Simulation summary

Q: What does HSEsol+SOC give for Ti3TaC3 (Cmcm) (-0.8% biaxial strain in the (010) plane)?
A: The theoretical bandgap energy is 0.00 eV.

Task: estimate the r2SCAN result for francium tin hydride (Fr2SnH6) (#164).
Answer: theoretical bandgap energy 1.82 eV

Q: What does PBEsol+DMFT give for CuNiAl12 (R-3)?
A: The theoretical bandgap energy is 0.00 eV.

Task: estimate the HSE06 result for La4Ni6Au2SiGe7 (#121) (+2% (001) biaxial strain, out-of-plane dimension fixed).
Answer: theoretical bandgap energy 0.00 eV

Task: estimate the AM05 result for Mg5Pt6Al intermetallic (#71).
Answer: theoretical bandgap energy 0.00 eV

Q: What does r2SCAN give for HfSiO4 (#141) (biaxially strained by -1% in the (001) plane)?
A: The theoretical bandgap energy is 6.11 eV.
Experimentally, unstrained HfSiO4 (amorphous) has a band gap of 6.0 eV.

Q: What does HSE06 give for zinc-blende SiGe (#216) (under uniaxial strain of +2% in the [001] direction)?
A: The theoretical bandgap energy is 1.00 eV.
Experimentally, Si0.5Ge0.5 (alloy, amorphous) has an optical gap of 1.45 eV (film, hydrogenated a-Si,Ge:H, about 50 at.% Ge, glow discharge, Tauc plot).

Q: What does GW (G0W0 from PBEsol) give for Nb2AuAl intermetallic (#139)?
A: The theoretical bandgap energy is 0.00 eV.